First-principles data

bare Ru(0001), reaction RuO4 → RuO3* + O* at a full inhibitor layer of octylphosphonic acid (bound by OctPO3H2 → PC8H18O3* + ½ H2; 5.7 per nm²), less one molecule per cell,, 1.57 nm² cell
functional: rev-vdW-DF2//r²SCAN+rVV10
remark: not checked against measurements; other bonds change too; the reference layer relaxed to a lower form
reaction energy with the products still adsorbed, referenced to the separated reactants: -2.38 eV

a-HfO₂ slab with 6.7 surface OH per nm², reaction Ge2H6 → GeH2(GeH3)* + H*, 1.19 nm² surface unit cell
functional: optB88-vdW//r²SCAN+rVV10
remark: not checked against measurements; one patch of a glass that a learned potential made; other bonds change too; the product is barely a minimum
reaction energy with the products still adsorbed, referenced to the separated reactants: 0.77 eV

bare Mo(110) slab, reaction MoCl5 → MoCl4* + Cl* at a full inhibitor layer of butyltrihydroxysilane (bound by Si(nBu)(OH)3 → SiC4H11O3* + ½ H2; 5.2 per nm²), 1.54 nm² surface unit cell
functional: rev-vdW-DF2//r²SCAN+rVV10
remark: not checked against measurements; includes a rearrangement of the surface; other bonds change too; the inhibitors move aside, over an unknown barrier; the reference layer relaxed to a lower form
reaction energy with the products still adsorbed, referenced to the separated reactants: 0.63 eV

bare Cu(111) slab, reaction [C2H3O2]* + Hf(OiPr)4 → OiPr* + [C2H3O2]Hf(OiPr)3* (Hf(OiPr)4 = tetraisopropoxohafnium) at a full inhibitor layer of acetic acid (bound by AcOH → C2H3O2* + ½ H2; 6.7 per nm²), less one molecule per cell,, 1.48 nm² surface unit cell
functional: rev-vdW-DF2//r²SCAN+rVV10
remark: not checked against measurements
reaction energy with the products still adsorbed, referenced to the separated reactants: -0.52 eV

hydroxylated (0001) face of hexagonal La₂O₃ at an areal OH density of 10.0 nm⁻², reaction [C4H9S]* + MoCl5 → Cl* + [C4H9S]MoCl4 at a full inhibitor layer of butanethiol (bound by BuSH + OH* → C4H9S* + H2O; 5.8 per nm²), less one molecule per cell,, 1.20 nm² surface unit cell
functional: r²SCAN+rVV10
remark: not checked against measurements; in the adsorbed product the ligand only bridges to the surface; other bonds change too; the slab has a lower form; the surface has many forms, and lower ones may exist
reaction energy with the products still adsorbed, referenced to the separated reactants: -1.29 eV

adsorbate-free amorphous Al₂O₃, reaction HfCl4 → HfCl3* + Cl* at a full inhibitor layer of aniline (bound by aniline → C6H6N* + H*; 2.7 per nm²), 1.11 nm² surface unit cell
functional: rev-vdW-DF2//r²SCAN+rVV10
remark: not checked against measurements; one patch of a glass that a learned potential made; other bonds change too
reaction energy with the products still adsorbed, referenced to the separated reactants: 0.04 eV

bare W(110) slab, reaction MoO2(acac)2 → MoO(acac)2* + O* (MoO2(acac)2 = bis(acetylacetonato)dioxomolybdenum) at a full inhibitor layer of acetylacetone (enol) (bound by Hacac → C5H7O2* + ½ H2; 2.7 per nm²), 1.48 nm² surface unit cell
functional: rev-vdW-DF2//r²SCAN+rVV10
remark: not checked against measurements; other bonds change too; the inhibitors move aside, over an unknown barrier
reaction energy with the products still adsorbed, referenced to the separated reactants: -0.75 eV

amorphous WO3 with 4.1 OH per nm² (a model of tungsten's native oxide), carrying the product of O-H* + Ru(dmbd)(CO)3 → O-Ru(CO)3(dmbd·H)*, reaction Ru(CO)3(dmbd·H)* + H2 → RuH(CO)3(dmbd·H)* + H* (with that H on an atom that held the fragment), 1.46 nm² surface unit cell
functional: rev-vdW-DF2//r²SCAN+rVV10
remark: not checked against measurements; a product has no bond to the surface, and might desorb; one patch of a glass that a learned potential made; other bonds change too
reaction energy with the products still adsorbed, referenced to the separated reactants: -0.10 eV